Simulation summary

| Compound | System | Theory | Remark | Principal ¹⁷O hyperfine value (smallest in size) [MHz] | Principal ¹⁷O hyperfine value (middle in size) [MHz] | Principal ¹⁷O hyperfine value (largest in size) [MHz] | Core-polarization part of the isotropic ¹⁷O hyperfine coupling [MHz] |
|---|---|---|---|---|---|---|---|
| monoclinic ZrO2 | substitutional hafnium impurity at the zirconium site adjacent to a substitutional silicon impurity at the zirconium site, charge -1, spin 1/2, about C1 symmetry, nucleus: O with 1 Si at 1.67 Å and 2 Zr at 2.12 to 2.20 Å, 1.67 Å from the atom with the most spin | HSE06 | - | -41.0 | -41.9 | -69.9 | 6.82 |
| baddeleyite-type HfO2 | substitutional silicon impurity at the hafnium site adjacent to an interstitial lithium atom, charge 0, spin 1/2, about C1 symmetry, nucleus: O with 1 Si at 1.64 Å and 2 Hf at 2.10 to 2.19 Å, 1.64 Å from the atom with the most spin | HSE06 | this charge is never the stable one | -46.0 | -47.3 | -74.1 | 6.01 |